At the ωB97X-D3(BJ) level, the abstraction reaction MoBr4 + H → MoBr3 + HBr in the gas phase shows an internuclear separation of the reacting Mo–Br bond in the first reactant of 2.36 Å, a Mayer bond index for the Mo-Br bond that reacts in the first reactant of 1.17 and a Mo Hirshfeld charge (first reactant) of 0.49 e.
According to ωB97X-D3(BJ), the pre-abstraction complex for MoBr4 + H → MoBr3 + HBr (gas phase) (quartet) has a scissile Mo–Br bond distance of 2.42 Å, a MBO(Mo–Br) for the bond broken during the reaction of 0.92, a d(H–Br) for the bond formed by the reaction of 1.96 Å and a MBO of the H–Br bond that forms in the reaction of 0.28.